Q: What does DFT-HSE06 give for P substituting for Si near the interface of SiO2 on Si3N4 (0.9 Å from interface 2 in a-SiO2, coordinated by 1 N and 3 O) (remark: one site in one model; this method missed its lab check)?
A: The (+1/-1) charge transition level above the VBM of amorphous Si3N4 is 2.44 eV, the E_c − E(+1/-1), amorphous Si3N4 is 2.00 eV, the (+1/-1) charge transition level above the VBM of amorphous SiO2 is 4.78 eV and the E_c − E(+1/-1), amorphous SiO2 is 2.69 eV.